First-principles data

Q: What does r2SCAN+rVV10 give for cubic YSb(100) with a cubic YPt2(100) overlayer?
A: The interface separation energy is 1.89 J/m^2, the shortest interfacial contact distance is 2.65 Å and the junction contact potential is 0.36 eV.

Q: What does r²SCAN give for a CoW/amorphous SiO2 stack (remark: a learned potential made the glass)?
A: The metal gate effective work function is 4.364 eV and the workfunction of the detached gate metal is 4.454 eV.

Q: What does r2SCAN+rVV10 with HSE06 band edges give for rhombohedral ZnPdF6(01-12) on top of rhombohedral InGaZnO4(11-20)?
A: The valence band offset of ZnPdF6 with respect to InGaZnO4 is -2.56 eV and the conduction band offset of ZnPdF6 with respect to InGaZnO4 is -1.65 eV.

Q: What does HSE06 + spin-orbit coupling give for In0.5625Ga0.4375As0.0625P0.9375/In0.25Al0.75As0.8125P0.1875 on GaAs(001)?
A: The conduction band offset of In0.25Al0.75As0.8125P0.1875 with respect to In0.5625Ga0.4375As0.0625P0.9375 is 0.095 eV, the valence band offset of In0.5625Ga0.4375As0.0625P0.9375 with respect to In0.25Al0.75As0.8125P0.1875 is -0.006 eV, the calculated energy gap of In0.5625Ga0.4375As0.0625P0.9375 is 1.766 eV and the calculated energy gap of In0.25Al0.75As0.8125P0.1875 is 1.855 eV.

Q: What does r2SCAN+rVV10 with HSE06 band edges give for tetragonal Sr2ZnN2(001) on top of cubic MgS(100)?
A: The valence band offset of Sr2ZnN2 with respect to MgS is 1.17 eV and the conduction band offset of Sr2ZnN2 with respect to MgS is -1.04 eV.

Q: What does r2SCAN+rVV10 with HSE06 band edges give for cubic PtAl(100) on top of cubic BN(110) (remark: this method failed a lab check: a barrier's change between two metals on one substrate)?
A: The Φ_Bn is 3.25 eV and the Φ_Bp is 2.54 eV.

Q: What does r²SCAN give for a CuNi/amorphous SiO2 stack (remark: a learned potential made the glass)?
A: The metal gate effective work function is 4.179 eV, the workfunction of the detached gate metal is 4.531 eV and the W_sep (unrelaxed) is 0.467 J/m^2.

Task: estimate the r2SCAN+rVV10 result for orthorhombic PtF4(110) with a tetragonal TaRu(110) overlayer.
Answer: shortest interfacial contact distance 1.88 Å and interfacial dipole -3.93 eV

Task: estimate the r²SCAN result for largely disordered Cd3Hf on amorphous ZrO2 with 4.5 O/nm² between them (remark: a learned potential made the glass; this method failed its lab check).
Answer: metal gate effective work function 3.818 eV

Task: estimate the r2SCAN with HSE06 band edges result for CaAl2/InGaP2(001) (remark: this method failed its lab check).
Answer: Φ_Bn 0.36 eV and Φ_Bp 1.37 eV

Task: estimate the r2SCAN with HSE06 band edges result for a crystalline Al/amorphous ZrO2 stack (remark: a learned potential made the glass; doubtful).
Answer: Φ_Bp 4.16 eV

Task: estimate the r2SCAN with HSE06 band edges result for Ni2Si on ZnTe(001) (remark: this method failed a lab check: a barrier's change between two contacts on one III–V crystal; this method failed a lab check: a barrier's change between two nitrides or other such compounds on Si or Ge).
Answer: Φ_Bn 1.36 eV and Φ_Bp 0.60 eV